{"compound": "freestanding (101)-oriented HfO2 thin film 6 cation layers thick, cut from the ferroelectric orthorhombic Pca2_1 phase", "system": "polarization along c, 1 OH⁻ adsorbed on the positive surface and 1 H⁺ on the negative surface per 36 Å² cell", "method": "r2SCAN+rVV10", "remark": "not checked against measurements", "surface stress σ_s parallel to the 5.01 Å side of the cell (+ tensile, − compressive) [N/m]": 0.43, "surface stress f_⊥ (perpendicular to the 5.01 Å cell edge, positive for tension) [N/m]": 5.54, "abs. shear surface stress (along the 5.01 Å cell axis) [N/m]": 1.55}